First-principles data

Calculations on the C_B defect in Pt4BaB4 (space group No. 87) (site fraction 1/12) with HLE17 yield a DOS near E_F (about ±0.4 eV) of 0.278 states/eV per atom.
With r2SCAN meta-GGA, we obtain for the neutral Vac_Co defect (site 1 of 2) in NiCo6Ir (space group No. 187) (supercell of 24 atoms) a mean outward relaxation of the nearest neighbours around the defect of -0.022 Å and a maximum displacement of a host atom from its unrelaxed position of 0.124 Å.
With DFT (PBEsol), we obtain for the (11-20) surface of YLuO3 (space group R3c) (5.7 Å film) a VBM depth below vacuum of 5.58 eV.
With r2SCAN meta-GGA, we obtain for a Pt5Rh(110) slab (space group No. 123) (7.8 Å thick film) a vacuum work function of 5.58 eV.